crystal	space group	system	method	remark	surface energy [J/m²]	experiment
(10$\bar{1}$0) trigonal Pd$_3$CuSn$_4$ surface	P$\bar{3}$m1	3.6 Å thick film	MACE-MPA-0 (machine-learned potential)	-	0.68	-
AlGaN2	Pca21	(100) surface, 13.7 Å film	PBEsol	doubtful: it includes the strain energy of another functional's geometry	2.01	-
(0 0 1) B1 lanthanum monoantimonide surface	-	16.4 Å thick film	r²SCAN+D4	-	0.62	-
beta-brass (CuZn)	-	(1 1 0) facet, 8.4 Å thick film	PBE	-	1.09	-
(11$\bar{2}$0) rhombohedral Y$_2$PtPdBi$_2$ surface	R3m	9.4 Å thick film	PET-MAD-S 1.6 (machine-learned potential)	-	1.14	-
(1 0 0) orthorhombic ordered Sn$_{0.5}$Ge$_{0.5}$O$_2$ surface	Cmmm	12.9 Å thick film	SevenNet-0 (machine-learned potential)	-	0.94	-
CsI	Fm-3m	(110) surface, 11.1 Å film	MACE-MPA-0 (machine-learned potential)	-	0.18	-
(1 1 1) fcc palladium surface	-	11.4 Å thick film	MEAM (force field)	-	1.43	Pd (fcc, Fm-3m): mean surface energy = 2.1 J/m²
(10$\bar{1}$0) delafossite silver indium oxide surface	R$\bar{3}$m	3.9 Å thick film	SevenNet-l3i5 (machine-learned potential)	-	1.14	-
(1 0 0) monoclinic In$_3$Cu$_5$O$_4$ surface	P2	9.0 Å thick film	SevenNet-0 (machine-learned potential)	-	0.31	-
(11$\bar{2}$0) rhombohedral ZrNbC$_2$ surface	R$\bar{3}$m	4.8 Å thick film	PBE	doubtful: it includes the strain energy of another functional's geometry	3.22	-
trigonal Ca$_2$NH (dicalcium nitride hydride)	P$\bar{3}$m1	(10$\bar{1}$0) facet, 15.0 Å thick film	PBEsol	-	0.86	-